Crystal  Symmetry  System  Method  Remark  Result
ZrMnGe  Pnma  -  r2SCAN+rVV10  -  energy of formation -0.73 eV/atom
MgCd2MnTe4  Pmm2  -  r2SCAN  -  density 4.97 g/cm³; energy above competing phases 9 meV/atom; cohesive energy 2.71 eV/atom
Fe$_{2}$InY$_{6}$  Immm  -  r2SCAN  -  elongation of the equilibrium shape 1.1; flatness of the equilibrium shape 1.01; share of the equilibrium shape on its main form of face 21 %; mean surface energy of the equilibrium shape 1.156 J/m²; formation energy of a 5 nm particle 0.102 eV per atom; sphericity of the equilibrium shape 0.97
O$_{7}$PbTi$_{3}$  P2$_{1}$/m  -  the study of doping limits (r2SCAN, against HSE06's band edges)  -  n-type doping limit below the conduction-band bottom 0.49 eV; p-type doping limit above the valence-band top 0.81 eV
BaCa$_{17}$Ga$_{18}$S$_{27}$Se$_{18}$  P3m1  -  vdW-DF-cx  -  density 3.70 g/cm³; energy above competing phases 51 meV/atom
TaMo3  Fm-3m  -  r2SCAN  -  shear modulus 110 GPa; Young's modulus 288 GPa
AgBaFSe  P4/nmm  -  HSE06  -  computed band gap 2.27 eV
tetradymite (Bi$_{14}$S$_{8}$Te$_{13}$)  -  -  r2SCAN+rVV10  -  shear modulus 18 GPa; Young's modulus 44 GPa
AsSe2  C2/m  -  HSE06  -  computed least direct gap 1.20 eV
C$_{2}$ILaO$_{6}$  C2/c  -  evGW0  -  computed band gap 5.98 eV
B$_{8}$La$_{4}$Si$_{2}$Y (103)  P4/mbm  -  r2SCAN  -  surface energy 1.50 J/m2
In$_{4}$S$_{2}$Se$_{3}$  C2/m  -  HSE06  -  computed least direct gap 1.98 eV
AgAl$_{2}$LiSe$_{4}$  I-4  -  r2SCAN  -  density 4.21 g/cm³; energy above competing phases -2 meV/atom; cohesive energy 3.73 eV/atom
inverse trirutile Cr$_{2}$O$_{6}$W (110)  -  on: cation, u: Cr 0 W 0  r2SCAN+U with 0 eV on Cr and 0 eV on W  with the H2O and NH3 split  adsorption energy of H2O on a metal or metalloid ion less that of NH3 -0.35 eV
rock-salt ScBi  Fm-3m  interstitial He  r2SCAN  -  change of the cell's net moment with one He atom added 0.00 μB
Ba$_{2}$CoO$_{4}$  Pnma  -  r2SCAN+U  -  net moment 0.00 μB/atom